DFT results

Crystal; System; Method; Remark; Result
amorphous In-Ga oxide (In:Ga = 3:1); "In atom (bonded to 6 O; 3.50 Å from the defect) at an O vacancy (charge +2; the missing O was bonded to 4 In; nearest metals In at 2.4 Å, In at 2.5 Å, In at 2.6 Å, In at 3.1 Å and In at 3.2 Å)"; HSE06 on r2SCAN geometries; "such values missed their lab check, which had only other elements; a learned potential made the glass; includes a lasting rearrangement of the glass"; ¹¹⁵In C_Q 225 MHz
amorphous In-Ga-Zn oxide (In:Ga:Zn = 1:1:2); "In atom (bonded to 4 O and 1 H; to 5 O without the defect; 1.90 Å from the defect) at an O vacancy holding one H (charge +1; as H on metal; the missing O was bonded to 1 In and 3 Zn; nearest metals Zn at 1.8 Å, In at 2.1 Å, Zn at 2.3 Å, Zn at 2.5 Å and Zn at 3.6 Å)"; LAK on r2SCAN geometries; "such values missed their lab check, which had only other elements; a learned potential made the glass"; ¹¹⁵In C_Q 171 MHz
amorphous In-Ga-Zn oxide (In:Ga:Zn = 5:1:3); "In atom (bonded to 6 O; 3.46 Å from the defect) at interstitial H (charge -1; as H on metal; nearest metals Zn at 1.7 Å, In at 2.0 Å, In at 3.0 Å, Zn at 3.1 Å and In at 3.5 Å)"; HSE06 on r2SCAN geometries; "such values missed their lab check, which had only other elements; a learned potential made the glass; usually not the lowest form at this charge"; ¹¹⁵In C_Q -145 MHz
amorphous InGaZnO4; "In atom (bonded to 6 O; 2.61 Å from the defect) at interstitial H (charge +1; as a hydroxyl; nearest metals Ga at 2.4 Å, Ga at 2.5 Å, In at 2.5 Å, In at 2.6 Å and Zn at 3.3 Å)"; HSE06 on r2SCAN geometries; "such values missed their lab check, which had only other elements; a learned potential made the glass"; ¹¹⁵In C_Q -87 MHz
amorphous indium-zinc oxide (5:1 In:Zn); "In atom (bonded to 5 O; 3.57 Å from the defect) at interstitial H (charge +1; as a hydroxyl; nearest metals In at 2.4 Å, In at 2.5 Å, In at 2.6 Å, In at 2.8 Å and In at 3.3 Å)"; r2SCAN; "such values missed their lab check, which had only other elements; a learned potential made the glass"; "¹¹⁵In C_Q 258 MHz; electric-field-gradient (EFG) asymmetry η 0.60"
In-Ga-Zn oxide (amorphous, 4:1:1 metal atomic ratio); "In atom (bonded to 6 O; 3.40 Å from the defect) at an O vacancy holding one H (charge -1; as H on metal; the missing O was bonded to 1 In and 2 Ga; nearest metals Zn at 1.7 Å, In at 1.8 Å, In at 2.3 Å, In at 2.4 Å and Ga at 3.5 Å)"; HSE06 on r2SCAN geometries; "such values missed their lab check, which had only other elements; a learned potential made the glass; metals trap two of the electrons, and in HSE06 such forms are almost never as stable as charge +1; the sign means little, as η is near 1"; ¹¹⁵In C_Q 122 MHz
In-Ga-Zn oxide (amorphous, 2:1:2 metal atomic ratio); "In atom (bonded to 6 O; 3.04 Å from the defect) at interstitial H (charge -1; as a hydroxyl; nearest metals Zn at 2.4 Å, Zn at 2.4 Å, Zn at 2.6 Å, In at 2.9 Å and In at 3.0 Å)"; HSE06 on r2SCAN geometries; "such values missed their lab check, which had only other elements; a learned potential made the glass; it may ionize in a larger cell; metals trap two of the electrons, and in HSE06 such forms are almost never as stable as charge +1; includes a lasting rearrangement of the glass"; ¹¹⁵In C_Q 225 MHz
In-Ga-Zn oxide (amorphous, 1:3:6 metal atomic ratio); "In atom (neighbours O at 2.10, 2.12, 2.16, 2.19 and 2.35 Å; nearest metal Ga at 2.87 Å; 3.74 Å from the defect) at an O vacancy (charge +2; the missing O was bonded to 2 Ga and 1 Zn; nearest metals Ga at 1.8 Å, Zn at 2.0 Å, Ga at 2.7 Å, Zn at 3.0 Å and Zn at 3.5 Å)"; LAK on r2SCAN geometries; "such values missed their lab check, which had only other elements; a learned potential made the glass; includes a lasting rearrangement of the glass"; "¹¹⁵In C_Q -122 MHz; electric-field-gradient (EFG) asymmetry η 0.68"
amorphous In-Ga-Zn oxide (In:Ga:Zn = 2:3:1); In atom (bonded to 5 O at 2.04 to 2.33 Å), defect-free, quenched sample 2; HSE06 on r2SCAN geometries; "such values missed their lab check, which had only other elements; a learned potential made the glass"; ¹¹⁵In C_Q -229 MHz
amorphous In-Zn oxide (In:Zn = 1:1); In atom (bonded to 6 O at 2.11 to 2.54 Å), defect-free, quenched sample 1; LAK on r2SCAN geometries; "such values missed their lab check, which had only other elements; a learned potential made the glass"; ¹¹⁵In C_Q 247 MHz
amorphous In2O3; "In atom (bonded to 6 O; to 5 O without the defect; 2.87 Å from the defect) at interstitial H (charge -1; as a hydroxyl; nearest metals In at 2.7 Å, In at 2.9 Å, In at 2.9 Å, In at 3.0 Å and In at 3.2 Å)"; LAK on r2SCAN geometries; "such values missed their lab check, which had only other elements; a learned potential made the glass; the structure isn't a minimum in HSE06; it may ionize in a larger cell; metals trap two of the electrons, and in HSE06 such forms are almost never as stable as charge +1; includes a lasting rearrangement of the glass; the sign means little, as η is near 1"; ¹¹⁵In C_Q 109 MHz
amorphous In-Ga oxide (In:Ga = 1:1); "In atom (bonded to 5 O; 3.47 Å from the defect) at an O vacancy (charge +2; the missing O was bonded to 1 In and 2 Ga; nearest metals Ga at 2.3 Å, Ga at 2.3 Å, Ga at 2.6 Å, Ga at 2.8 Å and In at 3.1 Å)"; HSE06 on r2SCAN geometries; "such values missed their lab check, which had only other elements; a learned potential made the glass"; ¹¹⁵In C_Q 221 MHz
In-Ga-Zn oxide (amorphous, 10:1:1 metal atomic ratio); In atom (bonded to 6 O at 2.09 to 2.41 Å), defect-free quenched configuration #2; r2SCAN with semicore states; "such values missed their lab check, which had only other elements; a learned potential made the glass"; ¹¹⁵In C_Q 221 MHz
amorphous In-Ga-Zn oxide (In:Ga:Zn = 3:1:2); In atom (bonded to 6 O at 2.13 to 2.24 Å), defect-free, quenched sample 2; HSE06 on r2SCAN geometries; "such values missed their lab check, which had only other elements; a learned potential made the glass"; ¹¹⁵In C_Q 65 MHz
amorphous In-Ga-Zn oxide (In:Ga:Zn = 2:2:1); "In atom (bonded to 5 O; 3.08 Å from the defect) at interstitial H (charge -1; as a hydroxyl; nearest metals Ga at 2.7 Å, Zn at 2.7 Å, In at 2.9 Å, In at 2.9 Å and In at 3.1 Å)"; r2SCAN; "such values missed their lab check, which had only other elements; a learned potential made the glass; metals trap two of the electrons, and in HSE06 such forms are almost never as stable as charge +1"; "¹¹⁵In C_Q 147 MHz; electric-field-gradient (EFG) asymmetry η 0.54"
amorphous indium-zinc oxide (1:3 In:Zn); "In atom (bonded to 5 O; 3.18 Å from the defect) at an O vacancy holding two H (charge 0; as two H on metals; the missing O was bonded to 1 In and 3 Zn; nearest metals Zn at 1.9 Å, Zn at 2.1 Å, Zn at 2.2 Å, In at 2.3 Å and Zn at 3.0 Å)"; r2SCAN; "such values missed their lab check, which had only other elements; a learned potential made the glass"; "¹¹⁵In C_Q 287 MHz; electric-field-gradient (EFG) asymmetry η 0.45"
In-Ga-Zn oxide (amorphous, 1:3:2 metal atomic ratio); In atom (bonded to 5 O at 2.05 to 2.18 Å), defect-free quenched configuration #2; r2SCAN; "such values missed their lab check, which had only other elements; a learned potential made the glass"; "¹¹⁵In C_Q 181 MHz; electric-field-gradient (EFG) asymmetry η 0.48"
In-Ga-Zn oxide (amorphous, 4:2:3 metal atomic ratio); In atom (bonded to 5 O at 2.03 to 2.19 Å), defect-free quenched configuration #4; LAK on r2SCAN geometries; "such values missed their lab check, which had only other elements; a learned potential made the glass; the sign means little, as η is near 1"; ¹¹⁵In C_Q 341 MHz
In-Ga-Zn oxide (amorphous, 2:1:1 metal atomic ratio); "In atom (neighbours O at 2.05, 2.14, 2.17, 2.32, 2.42 and 2.42 Å; nearest metal Zn at 3.19 Å; 2.65 Å from the defect) at interstitial H (charge +1; as a hydroxyl; nearest metals In at 2.6 Å, In at 2.7 Å, In at 2.7 Å, Zn at 2.8 Å and Ga at 3.2 Å)"; r2SCAN; "such values missed their lab check, which had only other elements; a learned potential made the glass"; "¹¹⁵In C_Q -327 MHz; electric-field-gradient (EFG) asymmetry η 0.65"
In-Ga-Zn oxide (amorphous, 3:1:1 metal atomic ratio); "In atom (bonded to 6 O; to 5 O without the defect; 2.53 Å from the defect) at interstitial H (charge -1; as a hydroxyl; nearest metals Ga at 2.3 Å, In at 2.5 Å, In at 2.5 Å, In at 2.8 Å and Ga at 2.9 Å)"; HSE06 on r2SCAN geometries; "such values missed their lab check, which had only other elements; a learned potential made the glass; it may ionize in a larger cell; metals trap two of the electrons, and in HSE06 such forms are almost never as stable as charge +1; includes a lasting rearrangement of the glass"; ¹¹⁵In C_Q 110 MHz
amorphous indium-gallium oxide (2:1 In:Ga); "In atom (bonded to 6 O; 2.75 Å from the defect) at interstitial H (charge +1; as a hydroxyl; nearest metals In at 2.5 Å, In at 2.6 Å, Ga at 2.6 Å, In at 2.6 Å and In at 2.7 Å)"; LAK on r2SCAN geometries; "such values missed their lab check, which had only other elements; a learned potential made the glass"; ¹¹⁵In C_Q -53 MHz
In-Ga-Zn oxide (amorphous, 1:2:1 metal atomic ratio); "In atom (with a share of the trapped electrons; neighbours O at 2.10, 2.16 and 2.35 Å; nearest metal Zn at 2.76 Å; 2.58 Å from the defect) at interstitial H (charge -1; as a hydroxyl; nearest metals Ga at 2.4 Å, Zn at 2.5 Å, Zn at 2.5 Å, In at 2.6 Å and Ga at 2.8 Å)"; HSE06 on r2SCAN geometries; "such values missed their lab check, which had only other elements; a learned potential made the glass; metals trap two of the electrons, and in HSE06 such forms are almost never as stable as charge +1"; "¹¹⁵In C_Q 425 MHz; electric-field-gradient (EFG) asymmetry η 0.82"
amorphous indium-zinc oxide (2:1 In:Zn); "In atom (bonded to 4 O; 3.27 Å from the defect) at an O vacancy (charge +2; the missing O was bonded to 3 In; nearest metals In at 2.2 Å, In at 2.4 Å, In at 2.6 Å, In at 3.2 Å and Zn at 3.3 Å)"; LAK on r2SCAN geometries; "such values missed their lab check, which had only other elements; a learned potential made the glass"; ¹¹⁵In C_Q -233 MHz
amorphous indium-gallium oxide (1:2 In:Ga); In atom (bonded to 6 O at 2.09 to 2.28 Å), defect-free quenched configuration #2; r2SCAN with semicore states; "such values missed their lab check, which had only other elements; a learned potential made the glass"; ¹¹⁵In C_Q 184 MHz
amorphous In-Ga-Zn oxide (In:Ga:Zn = 5:1:6); "In atom (bonded to 6 O; 3.77 Å from the defect) at interstitial H (charge -1; as H on metal; nearest metals Zn at 1.7 Å, Zn at 1.8 Å, In at 2.6 Å, In at 2.9 Å and Ga at 3.0 Å)"; HSE06 on r2SCAN geometries; "such values missed their lab check, which had only other elements; a learned potential made the glass; usually not the lowest form at this charge"; ¹¹⁵In C_Q -430 MHz
In-Ga-Zn oxide (amorphous, 1:1:4 metal atomic ratio); In atom (bonded to 5 O at 2.05 to 2.15 Å), defect-free quenched configuration #1; HSE06 on r2SCAN geometries; "such values missed their lab check, which had only other elements; a learned potential made the glass"; ¹¹⁵In C_Q 220 MHz
In-Ga-Zn oxide (amorphous, 3:2:1 metal atomic ratio); "In atom (bonded to 5 O; to 6 O without the defect; 3.33 Å from the defect) at interstitial H (charge -1; as a hydroxyl; nearest metals Zn at 2.5 Å, Ga at 2.5 Å, In at 2.7 Å, In at 2.8 Å and Ga at 3.0 Å)"; HSE06 on r2SCAN geometries; "such values missed their lab check, which had only other elements; a learned potential made the glass; metals trap two of the electrons, and in HSE06 such forms are almost never as stable as charge +1"; ¹¹⁵In C_Q 353 MHz